## niobium dioxyfluoride (NbO2F) in Im-3
r²SCAN results
theoretical band gap: 2.97 eV
experimental value: NbO2F (ReO3 type, Pm-3m): optical gap 3.1 eV (diffuse reflectance)